First-principles data

Task: estimate the DFT-PBEsol result for Hf3ZrN4Se2 in Cm.
Answer: polycrystalline longitudinal elastic wave velocity v_l 5.441 km s⁻¹, speed of sound (shear waves, polycrystal) 3.005 km s⁻¹ and Debye temperature derived from elastic moduli 406.3 K

Q: What does DFT (r2SCAN) give for SrMoF6 in I4/m (uniaxially strained by +1% along [110])?
A: The volume is 21.0 Å³/atom.

Q: What does PET-OMat-S (machine-learned potential) give for HgAl4As4Se in R3m (remark: without LO-TO splitting)?
A: The highest-frequency Γ mode without LO–TO splitting is 379 cm⁻¹.

Q: What does DFT (r2SCAN) give for VRh in P2/m (biaxially strained by -1% in the (001) plane)?
A: The mean density of states in a window of roughly ±0.2 eV centred on E_F is 0.679 states/eV per atom, the total energy per atom referenced to zero strain is 3.935 meV/atom and the mean in-plane stress (negative in compression) is -4.824 GPa.

Q: What does DFT (LDA) give for Ti3Pt2Si in P4/mmm?
A: The enthalpy of formation is -0.86 eV/atom.

Q: What does rVV10 give for Li2RaPbSe4 in I-42m?
A: The hole conductivity effective mass (directional harmonic mean) is 0.773 m_e.

Task: estimate the DFT-PBEsol result for BaMnGa2Ge in P4/mmm.
Answer: compression modulus 83 GPa

Task: estimate the hybrid DFT (HSE06) result for BaAl2Si2 in P-3m1.
Answer: mean density of states in a window of roughly ±0.2 eV centred on E_F 0.066 states/eV per atom

Task: estimate the PBEsol+U result for YCuSe2 in R-3m (remark: without LO-TO splitting).
Answer: highest-frequency Γ mode without LO–TO splitting 318 cm⁻¹

Task: estimate the BEEF-vdW result for WMoPtAl in F-43m (remark: without LO-TO splitting).
Answer: highest-frequency Γ mode without LO–TO splitting 283 cm⁻¹

Task: estimate the AM05 result for Nb2W3Co4 in P-3m1 (remark: doubtful: it includes the strain energy of another functional's geometry).
Answer: enthalpy of formation 0.22 eV/atom

Q: What does hybrid DFT (HSE06) give for MgHgTeSe in Cm?
A: The calculated VBM–CBM gap is 1.30 eV.

Task: estimate the DFT (r2SCAN) result for K3Sc3Se2STe3 in Cm (uniaxially strained by +0.8% along [100]) (remark: without LO-TO splitting).
Answer: highest-frequency Γ mode without LO–TO splitting 271 cm⁻¹

Q: What does hybrid DFT (HSE06) give for CsLuSeTe in R3m?
A: The calculated minimum direct band gap is 2.608 eV.

Task: estimate the GAM result for NaIn3P2Te2 in P-4m2 (remark: doubtful: the cell is unstable against strain in DFT).
Answer: C11 67.26 GPa, C12 9.04 GPa, C13 22.20 GPa, C33 51.23 GPa and C44 0.20 GPa

Task: estimate the GFN1-xTB (tight binding) result for B3GaP4 in P3m1.
Answer: lowest zone-centre optic mode frequency (negative when imaginary) 53.29 cm⁻¹

Q: What does OFR2 give for Mg3Au2Ag3 in P-62m (remark: doubtful: it includes the strain energy of another functional's geometry)?
A: The enthalpy of formation is -0.30 eV/atom.

Q: What does DFT (r2SCAN) give for NaLuO2 in P63/mmc (at a pressure of 2 GPa)?
A: The unit cell dimension a is 3.290 Å, the unit-cell edge length c is 11.07 Å, the mass per unit volume is 7.363 g/cc, the average distance from each atom to its closest neighbor is 2.291 Å, the minimum distance from Lu to its nearest neighbors is 2.226 Å and the largest Lu–ligand distance in the first coordination shell is 2.226 Å.

Task: estimate the r2SCAN+rVV10 result for Pt3InSb in P-6m2 (cell parameters taken from Ni3InSb).
Answer: mean density of states in a window of roughly ±0.2 eV centred on E_F 0.282 states/eV per atom

Task: estimate the r2SCAN+D3(BJ) result for Zr2SSeTe2 in P3m1 (remark: doubtful).
Answer: unit-cell edge length c 25.66 Å

Q: What does DFT-PBEsol give for Ba2MgAu in P3m1?
A: The C33 is 24.85 GPa, the C44 is 5.73 GPa, the ħω_p (directional average) is 2.612 eV, the in-plane Drude plasma frequency is 2.680 eV, the ħω_p,c is 2.473 eV and the orientation-averaged ρλ product is 20.85 10⁻¹⁶ Ω m².

Task: estimate the GAM result for ordered AlAs0.5Sb0.5 in P-4m2.
Answer: lowest zone-centre optic mode frequency (negative when imaginary) 89.99 cm⁻¹

Q: What does optB88-vdW give for ordered Sn0.25Ge0.375Si0.375 in Cm (remark: doubtful: it includes the strain energy of another functional's geometry)?
A: The enthalpy of formation is 0.10 eV/atom.

Task: estimate the r2SCAN+D3(BJ)-ATM result for Y3Lu5O4 in C2.
Answer: volume 18.8 Å³/atom

Task: estimate the hybrid DFT (HSE06) result for Ba2BiSb2 in Immm.
Answer: mean density of states in a window of roughly ±0.2 eV centred on E_F 0.352 states/eV per atom

Task: estimate the hybrid DFT (HSE06) result for BaSnF6 in Cmme.
Answer: calculated VBM–CBM gap 6.87 eV

Q: What does DFT (r2SCAN) give for B6Sb5P in P31m (+1.5% shear deformation between [11-20] and [0001]) (remark: doubtful)?
A: The static k value is 11.1.

Task: estimate the vdW-DF3-opt1 result for RbNa2As in Fm-3m.
Answer: compression modulus 23 GPa

Task: estimate the DFT (r2SCAN) result for MgGa2SnAs4 in I-42m (remark: without LO-TO splitting).
Answer: highest-frequency Γ mode without LO–TO splitting 324 cm⁻¹

Q: What does DFT-PBEsol give for ordered Mg0.5Cd0.5S in P3m1?
A: The volume is 23.7 Å³/atom.

Task: estimate the r2SCAN+rVV10 result for MnGaGe in P4/nmm.
Answer: mean density of states in a window of roughly ±0.2 eV centred on E_F 0.500 states/eV per atom, spin polarisation of the electronic states near the Fermi level -14.56 % and largest atomic spin magnetic moment 3.175 μ_B
Experiment gives it an ordered moment of 1.66 μB (Cu2Sb type, for Mn, M(I) site).

Q: What does B3PW91 give for KNa2ZnH5 in Immm (biaxially strained by -1% in the (001) plane)?
A: The calculated minimum direct band gap is 3.385 eV.